With RPBE, we obtain for the C54 TiSi2 (011) twin boundary with C substituting for Si (0.88 at./nm² of solute, a < b < c) (remark: not checked against measurements) an E_seg (best site, relative to the matching site in bulk TiSi2, negative if bound) of -0.60 eV. Calculations on aqueous-phase Si–O bond scission in the SiO2 cluster model Si(OH)2F-OSi(OH)3 by HF in the presence of acetic acid (explicit solvation by 3 extra waters, 1 molar etchant in preassociated form, associative channel) with LC-ωPBE-D3(BJ)/SMD//B3LYP-D4 (remark: this method missed its lab check) yield a Δ‡G at 25 °C (greatest increase from the reactants or any preceding local minimum) of 41.4 kJ mol⁻¹ and a log10 of the per-bond transition state theory rate in s⁻¹ at 25 °C with 1 M preformed etchant complex of 5.5.